{"formula": "Al₂AsGaP₂", "sg": "I4̄m2, #119", "case": "uniaxial strain ∥ [110]: +3%", "xc": "M08-HX", "calculated band gap [eV]": 4.02}
{"formula": "AsB₄Bi₃", "sg": "I4̄2m, #121", "xc": "DFT (PBEsol)", "formation energy [eV/atom]": 0.62}
{"formula": "GaPZr₂", "sg": "R3̄m, #166", "xc": "HSE06 hybrid DFT", "formation energy [eV/atom]": -1.05}
{"formula": "Ti6RuAlC4", "sg": "P-6m2", "xc": "PET-MAD-S 1.6 (machine-learned potential)", "formation energy [eV/atom]": -0.89}
{"formula": "Au₂C₄KRb", "sg": "I4/mmm, #139", "xc": "r2SCAN meta-GGA", "volume [Å³/atom]": 25.0}
{"formula": "Cd₇HgTe₈", "sg": "P3m1, #156", "xc": "PET-MAD-S 1.6 (machine-learned potential)", "bulk modulus [GPa]": 38}
{"formula": "HgZn2Te3", "sg": "C2221", "xc": "DFT (PBEsol)", "bulk modulus [GPa]": 47}
{"formula": "Cd3Hg2S2Te3", "sg": "Imm2", "xc": "Stillinger-Weber (force field)", "remark": "without LO-TO splitting", "highest zone-center phonon frequency [cm-1]": 350}